Simulation summary

freestanding (001)-oriented ZrO₂ thin film 2 cation layers thick, cut from the ferroelectric orthorhombic Pca2_1 phase, polar c axis, coverage of 2 H₂O per 27 Å² on each face by r2SCAN on r2SCAN+rVV10 geometries (remark: not checked against measurements; includes the effect of the field from its faces' net charge; it may have no barrier to the lower form; only metastable) => excess energy per surface area (mean of both faces, relative to the crystal and free H2O at 0 K) -0.115 J/m², energy relative to the bulk monoclinic (P21/c) phase and free H2O at 0 K -45.5 meV per cation